Simulation summary

Formula	Space group	System	Method	Remark	Maximum S²σ/τ at 300 K [×10¹⁰ W/(m K² s)]	Maximum S²σ/τ at 600 K [×10¹⁰ W/(m K² s)]	Maximum S²σ/τ at 900 K [×10¹⁰ W/(m K² s)]
Tl2PbZrS4	C2/c	holes	r2SCAN + spin-orbit coupling	The undoped crystal's own electrons and holes change the coefficient by 10 μV/K or more up to 10¹⁸ per cm³ at 900 K, and the second set's often at heavier doping and lower temperature too. Those values hang on the gap, and on giving electrons and holes the same relaxation time. r2SCAN usually makes a gap too narrow. HSE06 gives these bands a gap of 1.19 eV	4.0	11	22